Simulation summary

rev-vdW-DF2 run on hexagonal CdSnSeTe [P-6m2] finished: density of states within about 0.2 eV of the Fermi energy = 0.190 states/eV per atom